Simulation summary

Crystal & Space group & System & Method & Remark & ⁶⁹Ga principal hyperfine coupling constant (smallest in magnitude) [MHz] & Middle principal value of A(⁶⁹Ga) by magnitude [MHz] & ⁶⁹Ga A-tensor eigenvalue of largest magnitude [MHz] \\
\hline
gallium mononitride (GaN) & - & Be–In defect pair (Be$_{Ga}$–In$_{Ga}$), charge 0, spin 1/2, about C1 symmetry, nucleus: Ga with 4 N at 1.93 to 1.96 Å, 1.94 Å from the atom with the most spin & DFT-HSE06 & the isotropic part lacks core polarization & -95.2 & -95.3 & -97.1 \\
beta-Ga2O3 & C2/m & Be on Ga's site next to Cl on O's site, charge +1, spin 1/2, on the Ga site with 4 O at a mean 1.84 Å and the O site with 3 Ga at a mean 1.91 Å, about C1 symmetry, nucleus: Ga with 4 O at 1.82 to 1.88 Å, 3.27 Å from the atom with the most spin & DFT-HSE06 & the isotropic part lacks core polarization & -34.1 & -35.3 & -36.1 \\